Computed values

HfRh7As2 (#139) | DFT-r2SCAN | N(E_F) 0.65 per eV per atom
cadmium oxide (CdO) (#176) | DFT-r2SCAN | m_h (∥ ab) 3.6 m0 | hole effective mass along the c axis 0.38 m0